First-principles data

| crystal | symmetry | method | Eg(PbFCl-type) − Eg(original phase) at the DFT level [eV] | relative volume change on going to the PbFCl-type phase [%] |
|---|---|---|---|---|
| half-Heusler NbRuSb | F-43m | the relaxation of a second structure type (r2SCAN) | -0.57 | -6.5 |